Simulation summary

Crystal	Space group	System	Method	Remark	Result
ordered InP0.5Sb0.5(001) slab	No. 11	10.8-Å-thick slab	MS0	-	D(E) averaged from about 0.2 eV below to about 0.2 eV above E_F 0.378 states/eV per atom
PtPd2Ag3 intermetallic	No. 164	point defect Ag_Pt^×, 36-atom simulation cell, with respect to the elemental phases	PET-OMat-S (machine-learned potential)	-	defect formation energy -0.24 eV
SrPdAgSi2 (strontium palladium silver silicide)	No. 119	(100) surface plane, 8.7-Å-thick slab	LDA	doubtful: it includes the strain energy of another functional's geometry	surface energy γ 1.18 J m⁻²
Ti3GaC (titanium gallium carbide)	No. 127	(100) surface plane, 5.8-Å-thick slab	HSE06	doubtful: it includes the strain energy of another functional's geometry	surface energy γ 2.41 J m⁻²